First-principles data

Task: estimate the r2SCAN+rVV10 with HSE06 band edges result for interstitial Ti in wurtzite CdSe (space group P63mc) (in the growth that favours it most, with chemical potentials relative to the elements of -1.28 eV for Ti) (remark: a lower state may be missing; not checked against measurements).
Answer: E_f(q = +2, E_F = E_VBM) -0.49 eV and formation energy (E_F = E_g/2) 1.10 eV

Task: estimate the ωB97M-V//r2SCAN+rVV10 result for F₂ on clean amorphous InGaZnO₄ (coverage 0.86 per nm², reacted: split into F (on Ga and Zn) and F (on Zn), 1 F-F bond opened) (remark: not checked against measurements; one small patch, and a learned potential made the glass; other products may be lower).
Answer: adsorption energy with surface reaction, referenced to the gas-phase molecule (exothermic negative) -4.48 eV

Task: estimate the DFT-r2SCAN result for the bcc Mo Σ13 (510)[001] symmetric tilt grain boundary containing Ru (Mo substitutional site, 1.3 Å off the boundary plane, 1 solute/0.76 nm²) (remark: this method missed its lab check).
Answer: impurity segregation energy with respect to the substitutional position in bulk Mo (negative = attractive) -0.91 eV

Task: estimate the r2SCAN+rVV10 result for a Hf atom (in Cl3Hf; bonded to 3 Cl, and to 3 O of the surface) of the adsorbed product of the step HfCl4 → HfCl3* + Cl* on TiO₂(110) (rutile, clean surface) (areal coverage of 0.87 per square nanometer) (remark: the product may have lower forms).
Answer: shortest Hf-Cl bond distance 2.32 angstrom, longest Hf–Cl bond length 2.50 angstrom, shortest Hf–O_surf bond distance 2.03 angstrom, maximum bond length r_max(Hf–O_surf) 2.32 angstrom and vertical distance above the highest heavy atom of the adsorbate-free surface 1.0 angstrom

Task: estimate the binary-encounter-Bethe (BEB) theory on Hartree-Fock orbitals with an ωB97M-V threshold result for gaseous HfCl3(dmp) (name: trichloro(3-dimethylaminopropyl)hafnium) (remark: not checked against measurements; Hartree-Fock's electronic state may differ from DFT's).
Answer: Maxwellian EII rate coefficient at kT_e = 2 eV 4.7e-16 m³/s, Maxwellian EII rate coefficient at kT_e = 3 eV 4.4e-15 m³/s, Maxwellian EII rate coefficient at kT_e = 5 eV 3.2e-14 m³/s and Maxwellian EII rate coefficient at kT_e = 10 eV 1.8e-13 m³/s

Task: estimate the rev-vdW-DF2 result for Ta(N(CH3)2)N adsorbed on N-terminated ε-TaN(10-11) (remark: this method missed its lab check).
Answer: E_form using solid Ta and CH₄, NH₃ and H₂ gases as references -0.51 eV

Task: estimate the DD-PBE0 on HSE06 geometries result for a complex of nitrogen in an interstitial position and hydrogen in an interstitial position (Nᵢ–Hᵢ) in monoclinic HfO₂ (space group P2₁/c, #14) (q = +1, S = 1/2, approximately C1 symmetry) (remark: this charge is never the stable one).
Answer: N↑ − N↓ summed over all H atoms 0.04 electrons, N↑ − N↓ summed over all Hf atoms 0.00 electrons, N↑ − N↓ summed over all N atoms 0.62 electrons and N↑ − N↓ summed over all O atoms 0.34 electrons

Q: What does rev-vdW-DF2 on r2SCAN+rVV10 geometries give for the reaction Al-O + HCl → Al-Cl + H-O of one molecule with one Al-O bond in Al₂O₃ (amorphous) (one bond selected for low E_TS, r = 1.88 Å, CN(attacked Al) = 5 O, CN(leaving O) = 3 Al, θ(Al–O–Al) = 94° and 131° relative to the bond) (remark: the same calculation in r2SCAN+rVV10 missed its lab check on reaction energies; a learned potential made the glass; other bonds change too; the search is unsure in glasses with a metal; the molecule falls apart with no barrier; the attacked bond doesn't fully break)?
A: The E(product) − E(empty glass) − E(free molecule) is -0.21 eV.

Q: What does ωB97M(2)//PBE0-D3(BJ) give for the gas-phase reaction Zn(vinyl)Cl → ZnCl + vinyl (remark: not checked against measurements)?
A: The bond dissociation enthalpy at 298 K is 346.5 kJ mol⁻¹.

Q: What does transition-state theory on rev-vdW-DF2//r2SCAN+rVV10 give for the reaction O-H* + Si2H6 → O-SiH3* + SiH4 on methylated amorphous SiO2 (a model of SiOCH), with 2.8 Si-CH3 and 1.4 OH per nm² (1.45 nm² cell, gas at 10 Pa) (remark: this method missed its lab check on sticking probabilities; one patch of a glass that a learned potential made; the slab may have a lower form; with estimated vibrations)?
A: The base-10 logarithm of the unimolecular rate constant from the adsorbed state in s⁻¹ at 250 °C is -4.9.

Task: estimate the PBEsol on rescaled r2SCAN geometries result for carbon in an interstitial position (Cᵢ) in Ru (space group P6₃/mmc, #194) (in equilibrium with CH₄ and H₂ at 1 bar each, compound phases excluded) (remark: the same calculation in r2SCAN missed its lab check on heats of solution).
Answer: log10 of the carbon solubility (atoms per host atom) at 100 °C -28.7, log10 of the carbon solubility (atoms per host atom) at 400 °C -13.6 and log10 of the carbon solubility (atoms per host atom) at 800 °C -6.4

Q: What does DFT-r2SCAN give for Co on Al's site in zinc-blende AlAs (space group F-43m)?
A: The nearest-neighbour Co–As distance, charge state 0 is 2.38 angstrom, the off-centre displacement of the Co atom at charge 0 is 0.02 angstrom, the nearest-neighbour Co–As distance, charge state -1 is 2.40 angstrom and the off-centre displacement of the Co atom at charge -1 is 0.03 angstrom.